Calculated properties

| crystal | space group | case | theory | density of states at the Fermi level [states/(eV atom)] |
|---|---|---|---|---|
| cubic ZrN | Fm-3m | S randomly substituted for N, 2.9 defects per 100 lattice sites, i.e. 6% of the N sublattice | LDA on PBEsol geometries | 0.33 |
| orthorhombic YSi | Cmcm | Y randomly substituted for Si, 6.2 defects per 100 lattice sites, i.e. 12% of the Si sublattice | LDA on PBEsol geometries | 0.69 |